formula; system; method; remark; QTAIM charge of the attacked Zr center [e]; partial charge (Bader) on the leaving O [e]
glassy ZrO2; reaction Zr-O + H2S → Zr-SH + H-O of one molecule with one Zr-O bond, before the molecule approaches the Zr of one ZrO7 unit, at a typical 2.13 Å bond whose leaving O is shared by 3 Zr at 123° and 127° to it; r²SCAN+rVV10; a learned potential made the glass; 2.68; -1.33